At the r²SCAN+D3(BJ) level, Sr2AuP (R-3m) shows a calculated smallest valence-to-conduction band gap at the same k-point of 0.656 eV. At the optB88-vdW level, MgCd2Zn4O7 (Cm) (+1% biaxial strain in the (001) plane, other dimensions held) shows a calculated smallest valence-to-conduction band gap at the same k-point of 0.905 eV. At the r²SCANh level, Cd₂SnO₄ (C2/m) shows a calculated smallest valence-to-conduction band gap at the same k-point of 1.888 eV. According to DSH, AlO (Immm) (lattice fixed to that of GaO) has a calculated smallest valence-to-conduction band gap at the same k-point of 4.450 eV. At the DD-PBE0 level, GaAlSb₂ (Pmn2₁) shows a calculated smallest valence-to-conduction band gap at the same k-point of 0.879 eV. At the HSE06 level, LiNbO3-type MgTiO₃ (+2% (101̄0) biaxial strain, out-of-plane dimension fixed) shows a calculated smallest valence-to-conduction band gap at the same k-point of 5.318 eV, a total energy per atom referenced to zero strain of 9.159 meV/atom and an average in-plane stress (tensile positive) of 7.447 GPa. As measured, unstrained MgTiO3 (R-3) has a band gap of 3.7 eV (298 K). According to r²SCAN+SOC, In₃GaAlSb₅ (Cm) has a calculated smallest valence-to-conduction band gap at the same k-point of 0.177 eV. According to HSE06, HfSiO₄ (I4̄m2) has a calculated smallest valence-to-conduction band gap at the same k-point of 6.358 eV. At the optB88-vdW level, CsSiS₃ (P1̄) (+0.75% axial strain in the [100] direction) shows a calculated smallest valence-to-conduction band gap at the same k-point of 2.462 eV. At the HSE06 level, AcZn₂PN₄ (I4̄2m) (biaxial ε∥ = +0.75%, (100) plane) shows a calculated smallest valence-to-conduction band gap at the same k-point of 3.049 eV. At the vdW-DF-C09 level, Si₃Ge₅ (R3m) shows a calculated smallest valence-to-conduction band gap at the same k-point of 0.438 eV. At the DD-PBE0 level, In₂Al₅Sb₄As₃ (R3m) shows a calculated smallest valence-to-conduction band gap at the same k-point of 0.791 eV. At the vdW-DF3-opt1 level, CH2N4 (P1) shows a calculated smallest valence-to-conduction band gap at the same k-point of 5.115 eV. According to HSE06, Be₄Se₃O (P4̄3m) (+2% axial strain in the [110] direction) has a calculated smallest valence-to-conduction band gap at the same k-point of 2.554 eV. At the MS2 level, KGeSb (P3m1) shows a calculated smallest valence-to-conduction band gap at the same k-point of 0.508 eV. At the DSH level, HfSi₅C₆ (R3) (biaxial ε∥ = +3%, (0001) plane) shows a calculated smallest valence-to-conduction band gap at the same k-point of 3.230 eV.